{"formula": "Co2NiSi3", "sg": "P4/mmm", "xc": "DFT (PBEsol)", "volume [Å³/atom]": 10.6}
{"formula": "Mo2WTaN4", "sg": "Pmm2", "xc": "DFT (PBE)", "density [g/cm³]": 12.21, "mean distance to the nearest neighbour [Å]": 2.179, "lattice constant a [Å]": 2.898, "lattice constant b [Å]": 5.736, "lattice constant c [Å]": 10.02, "mean distance from the N site to its 6 nearest neighbours [Å]": 2.203}
{"formula": "Y2ScAlO6", "sg": "P-6m2", "xc": "SevenNet-0 (machine-learned potential)", "remark": "without LO-TO splitting", "top optical phonon [cm-1]": 815}
{"formula": "PtRhRu2", "sg": "P3m1", "case": "-3.6% uniaxial strain along [1-100], other dimensions held", "xc": "DFT (PBEsol)", "energy relative to the unstrained cell [meV/atom]": 33.72, "uniaxial stress, positive in tension [GPa]": -22.83}
{"formula": "ordered Ge0.25Si0.75O2", "sg": "P3", "case": "-1.6% uniaxial strain along [0001]", "xc": "DFT (PBEsol)", "lattice constant a [Å]": 5.098, "lattice constant c [Å]": 8.615, "density [g/cm³]": 2.439, "mean distance to the nearest neighbour [Å]": 1.620, "shortest distance from O to its first shell of neighbours [Å]": 1.598, "longest distance from O to its first shell of neighbours [Å]": 1.738}
{"formula": "ordered In0.5Ga0.5S", "sg": "P-6m2", "xc": "MACE-MPA-0+D3(BJ) (machine-learned potential)", "shear modulus (Hill average) [GPa]": 16.01, "Young's modulus (Hill average) [GPa]": 39.38, "elastic constant C11 [GPa]": 83.51, "elastic constant C12 [GPa]": 29.08, "elastic constant C13 [GPa]": -3.04, "elastic constant C33 [GPa]": 36.91}
{"formula": "ordered As2Se0.5S0.5", "sg": "P-3m1", "xc": "vdW-DF", "density of states within about 0.4 eV of the Fermi level [states/eV per atom]": 0.428}
{"formula": "IrCo2Ni", "sg": "P3m1", "case": "+1% uniaxial strain along [1-100]", "xc": "LAK", "density of states within about 0.2 eV of the Fermi level [states/eV per atom]": 0.758, "spin polarisation near the Fermi level [%]": -62.19, "largest spin moment on one atom [μB]": 2.085}
{"formula": "ordered Ge2.5Si0.5N4", "sg": "R-3m", "xc": "PET-MAD-S 1.6+D3(BJ) (machine-learned potential)", "shear modulus (Hill average) [GPa]": 185.2, "Young's modulus (Hill average) [GPa]": 446.2, "elastic constant C11 [GPa]": 543.7, "elastic constant C12 [GPa]": 133.1, "elastic constant C13 [GPa]": 83.48, "elastic constant C33 [GPa]": 579.8}
{"formula": "β-GaN", "case": "+3% biaxial strain in the (001) plane, other dimensions held", "xc": "DFT (PBEsol)", "mean distance to the nearest neighbour [Å]": 1.987, "shortest distance from Ga to its first shell of neighbours [Å]": 1.987, "longest distance from Ga to its first shell of neighbours [Å]": 1.987}
{"formula": "SnSSe", "sg": "P63mc", "xc": "PBE+D3(BJ)", "volume [Å³/atom]": 22.8}
{"formula": "YScN2", "sg": "C2/m", "xc": "DFT (PBE)", "mean distance from the Y site to its 6 nearest neighbours [Å]": 2.395}